A neutral vacant Au site (next to 3 In and 6 Mg) in InAuMg (P-62m) (27-atom simulation cell) was studied in optB88-vdW, where its average DOS within approximately ±0.4 eV of the Fermi level equals 0.322 states/eV per atom. Within r2SCAN-L, a neutral Sn-on-Ni antisite (site 1 of 3) in Sr2Ni4SnSb3 (P-4m2) (30-atom cell) is found to have an average DOS within approximately ±0.4 eV of the Fermi level of 0.524 states/eV per atom. Within DFT (r2SCAN), neutral Pb on the Ca site in PbCaSr2S4 (P2/m) (vs. pure elements, 32 atoms/cell) is found to have a formation enthalpy of 3.55 eV. Within HSEsol, Cl replacing Se (site 2 of 2) in ordered ScSe0.75S0.25 (Cmmm) (1-in-12 replacement) is found to have an average DOS within approximately ±0.4 eV of the Fermi level of 0.406 states/eV per atom. CuAg4 (P4/mmm) was studied in DFT (r2SCAN), where its lattice constant a equals 2.890 Å, its c lattice constant equals 19.31 Å, its volumetric mass density equals 10.20 g/cc, its mean NN distance equals 2.782 Å and its minimum atomic pair distance r_min equals 2.672 Å. ordered In0.5Ga0.5BAs2 (010) (P1) (5.5 Å slab) was studied in HISS, where its theoretical band gap E_g equals 0.68 eV. Within sX-LDA, SnCdCuAgSe4 (C2) is found to have a theoretical band gap E_g of 0.58 eV. Ag2NaPS4 (I-42m) was studied in DFT (r2SCAN), where its lattice constant a equals 6.133 Å and its c lattice constant equals 9.549 Å. Within DFT (r2SCAN), Fe4Mo (110) (I4/m) (13.5 Å slab) (remark: doubtful) is found to have an average DOS within approximately ±0.2 eV of the Fermi level of 0.619 states/eV per atom, a spin polarization near E_F of -15.02 % and a maximum local spin moment of 2.914 μB. Within DFT (r2SCAN), In2CuSe3Cl (010) (Cm) (4.1 Å slab) is found to have an electron affinity (EA) of 4.42 eV. Within hybrid DFT (HSE06), Ba3RuFe2O9 (P-3m1) is found to have an average DOS within approximately ±0.4 eV of the Fermi level of 0.085 states/eV per atom, a spin polarization near E_F of 99.15 % and a maximum local spin moment of 3.945 μB. Within DFT (r2SCAN), In2Au8Ge (001) (Immm) (11.8 Å slab) is found to have a surface energy σ of 0.87 J/m^2. Within PET-OMat-S (machine-learned potential), Y substituting for Sr in Sr2Zn4AlSn3 (P-4m2) (1 in 8) is found to have an energy of substitution of 0.44 eV. TlAsTe2 (11-20) (R3m) (6.2 Å slab) was studied in HSE03, where its theoretical band gap E_g equals 0.97 eV. As measured, bulk TlAsTe2 (amorphous) has an optical gap of 0.62 eV (300 K). The (10-10) surface of WCo (P63/mmc) (12.4 Å film) was studied in hybrid DFT (HSE06) (remark: doubtful: it includes the strain energy of another functional's geometry), where its surface energy σ equals 3.34 J/m^2. Within rev-vdW-DF2, Ta11CdS24 (P-62m) is found to have an average DOS within approximately ±0.4 eV of the Fermi level of 0.472 states/eV per atom. Bi3LiO4At2 (Amm2) was studied in DFT (r2SCAN), where its m_e* equals 0.37 m_0. Cd substituting for In (site 3 of 5) in Au4In5Sn3 (Cm) (1 in 15) was studied in DFT (r2SCAN), where its average DOS within approximately ±0.4 eV of the Fermi level equals 0.319 states/eV per atom. Within MACE-MPA-0 (machine-learned potential), HfTiC2 (R3m) is found to have a ΔE_f of -0.91 eV per atom. Al replacing Cu in cubic perovskite potassium trifluorocuprate(II) (1-in-7 replacement) was studied in DFT (r2SCAN), where its lattice constant a equals 4.013 Å, its average of the 6 shortest interatomic distances from the doping site equals 1.809 Å and its relative change in mean atomic volume equals 1.035 %. A (001) film of Sn2CaTe3 (~13 Å thick ({110} of the parent cubic lattice), outermost Te replaced by Se) was studied in DFT (r2SCAN), where its VBM depth below vacuum equals 5.27 eV. Neutral Co on the Ge site in Ga3Co3Ge (R-3m) (28-atom simulation cell) was studied in DFT (r2SCAN), where its average DOS within approximately ±0.4 eV of the Fermi level equals 0.438 states/eV per atom, its spin polarization near E_F equals 3.65 %, its net spin magnetic moment per cell equals 8.661 μB and its maximum local spin moment equals 1.978 μB. The neutral Ge self-interstitial in La6GeAs3S2 (P-1) (36-atom simulation cell) was studied in DFT (r2SCAN), where its average DOS within approximately ±0.4 eV of the Fermi level equals 0.305 states/eV per atom. Pd3ZnAu10W2 (Amm2) was studied in DFT (r2SCAN), where its volumetric mass density equals 17.04 g/cc, its mean NN distance equals 2.742 Å, its lattice constant a equals 5.974 Å, its unit-cell edge length b equals 7.901 Å, its c lattice constant equals 11.24 Å and its average distance between Pd and its 12 nearest neighbours equals 2.871 Å.